When a regular Si atom (as a self-trapping site) near the interface of amorphous HfO2 on amorphous SiO2 (2.2 Å into the amorphous SiO2 from interface 1, at a site bonded to 4 O) is calculated with TASK (remark: one site in one model; shallow levels aren't counted; a charge that is stable in HSE06 wasn't tried in r2SCAN), the stable charge state at the VBM of amorphous HfO2 is 0.00 e and the q at EF = E_CBM of amorphous HfO2 is -2 e.

We ran PBEsol on HSE06 geometries on Sr_La–Hf_La in hexagonal La2O3 (charge +1, spin 1/2, about C1 symmetry, nucleus: Sr with 6 O at 2.41 to 2.76 Å, part of the defect, 5.46 Å from the atom with the most spin) (remark: a lower, rearranged state exists; the isotropic part lacks core polarization) and found that its isotropic ⁸⁷Sr hyperfine coupling constant is 0.15 MHz and its dipolar hyperfine coupling constant T of ⁸⁷Sr (A∥ = a_iso + 2T) is -0.02 MHz.

When the reaction O-VCl3* + NH3 → O-VCl2(NH2)* + HCl (co-reactant's ligand exchange; following O-H* + VCl4 → O-VCl3* + HCl; the grafted V is bonded to one O and one OH of the surface) on alpha-cristobalite SiO2 (101) surface, single silanol coverage 4.9 /nm² (1.63 nm² cell) is calculated with transition-state theory on HSE06-D3(BJ)//r2SCAN+rVV10 with a ωB97M-V cluster correction (remark: r2SCAN+rVV10 missed its lab check on barriers; a lower path may exist), the log10 of the rate in s⁻¹ per unoccupied site for gas-phase reactant at 1 Torr crossing the barrier at 400 °C is -1.4, the log10 of the surface reaction rate constant in s⁻¹, starting from the adsorbed state, at 100 °C is -10.1, the log10 of the surface reaction rate constant in s⁻¹, starting from the adsorbed state, at 200 °C is -5.4, the log10 of the surface reaction rate constant in s⁻¹, starting from the adsorbed state, at 300 °C is -2.4 and the log10 of the surface reaction rate constant in s⁻¹, starting from the adsorbed state, at 400 °C is -0.2.

We ran r2SCAN+rVV10//rev-vdW-DF2 on dissociation of adsorbed Rh(hfac)(CO)2 into adsorbed Rh(CF3C(O)CC(CF3)O)(CO)2 and adsorbed H on Rh(111) carrying 15.9 preadsorbed Zn atoms per nm² (1.57 nm² cell, hfac: hexafluoroacetylacetonate) (remark: the same calculation in rev-vdW-DF2 missed its lab check on clean surfaces' barriers; the barrier may be too high, as the path starts above the reactants' lowest state; the slab's lower magnetic state isn't used) and found that its Ea from the adsorbed reactant is 2.69 eV, its transition-state energy relative to the gas-phase reactant is 1.12 eV and its ETS(covered) − ETS(clean), both relative to the gas phase is 3.90 eV.

When an As vacancy close to the interface between Al2O3 and the As-terminated GaAs(001) surface (6.5 Å into the GaAs from interface 1, the upper As-terminated (001) face of GaAs against Al2O3, at a site bonded to 4 Ga) is calculated with HSE06 (remark: one site in one model; a metastable level; the defect moves or rebonds away from this site; not converged with the cell's size; this method missed its lab check), the ε_vert(-2→-3) − E_VBM(GaAs) is 0.81 eV, the relaxation energy after the vertical transition from charge -2 to -3 is 0.26 eV, the ε_vert(-3→-2) − E_VBM(GaAs) is 0.44 eV, the relaxation energy after the vertical transition from charge -3 to -2 is 0.11 eV and the ΔQ (-2/-3) is 3.3 amu^½ Å.

When W_Hf–Si_Hf in baddeleyite-type HfO2 (charge -2, spin 1, about C1 symmetry, nucleus: O with 1 Si at 1.70 Å and 2 Hf at 2.13 to 2.15 Å, 4.6 Å from the atom with the most spin) is calculated with r2SCAN on HSE06 geometries (remark: may be spin-contaminated; in a test radical the isotropic part was over 25% off the all-electron value), the a_iso(¹⁷O) is 17.1 MHz and the anisotropic part b of the ¹⁷O hyperfine interaction (A∥ = a_iso + 2b) is 3.99 MHz.

We ran PBEsol on zincblende Zn0.67Mg0.33O with 16.7% Sr cation substitution (stress-free, one quasi-random Zn24Mg16Sr8O48 cell) (remark: not checked against measurements) and found that its relative energy (wurtzite phase = 0) is 32.3 meV per formula unit.

We ran DD-PBE0 on HSE06 geometries on V_As–Be_Ga in ZB GaAs (charge +1, spin 1/2, about Cs symmetry, nucleus: Ga with 3 As at 2.40 to 2.41 Å, 4.22 Å from the atom with the most spin, mean of 2 alike) (remark: this charge is never the stable one; the isotropic part lacks core polarization) and found that its isotropic hf interaction constant a of ⁶⁹Ga is 21.5 MHz and its anisotropic part (A∥ − a_iso)/2 of the ⁶⁹Ga hyperfine interaction is 16.0 MHz.

We ran harmonic transition-state theory on optB88-vdW//rev-vdW-DF2 on the reaction SiH3CH3* → SiH2CH3* + H* on Co/Si-terminated CoSi(100) precovered with 6.8 CH3 per nm² (1.17 nm² cell) (remark: the same calculation in rev-vdW-DF2 missed its lab check on clean surfaces' barriers; the layer rearranges into a higher form than its reference, and a lower one may exist) and found that its log10 of the forward rate constant in s⁻¹ at 200 °C is 12.0, its log10 of the forward rate constant in s⁻¹ at 300 °C is 12.4, its log10 of the forward rate constant in s⁻¹ at 400 °C is 12.6 and its log10 of the site-normalized backward rate constant in s⁻¹ at unit coverages, 300 °C is 11.1.

We ran RPBE//rev-vdW-DF2 on CCCC(CF)O on Al/Cu-terminated θ-CuAl2(101) (remark: the same calculation in rev-vdW-DF2 missed its lab check; the surface itself rearranges) and found that its formation energy referenced to gas-phase CH4, H2O, HF and H2 is 11.32 eV.

We ran r2SCAN+rVV10 on (0001)-oriented wurtzite Al0.67Sc0.33N between short-circuited titanium-terminated TiN(111) electrodes (8 cation planes thick, ordered alloy with zigzag chains of the rarer cation, rock-salt TiN strained to fit the film, abrupt single-domain model, with 1 N removed and 1 O added for each outermost cation at its top interface, polarized away from the top interface, planes counted from the interface that the polarization points away from) (remark: not checked against measurements; the electrode is strained by up to 5.6%) and found that its out-of-plane polar offset Δz(cation–anion) at cation plane 2 is 0.54 Å, its out-of-plane polar offset Δz(cation–anion) at cation plane 3 is 0.53 Å, its out-of-plane polar offset Δz(cation–anion) at cation plane 4 is 0.53 Å, its out-of-plane polar offset Δz(cation–anion) at cation plane 5 is 0.53 Å, its out-of-plane polar offset Δz(cation–anion) at cation plane 6 is 0.53 Å and its out-of-plane polar offset Δz(cation–anion) at cation plane 7 is 0.52 Å.

We ran r2SCAN+rVV10 on clean CoSi2(111) (Si-Co-Si trilayer at the surface) after uptake of 3.6 I/nm² (1.10 nm² cell) (remark: from a provisional projection) and found that its ⟨ICOHP⟩ of intact Si–Co back bonds, before modification, surface Si sites taking up 1 added I is -2.43 eV and its bond-averaged ICOHP for intact back bonds from surface Si with 1 added I to neighboring Co, after modification is -2.29 eV.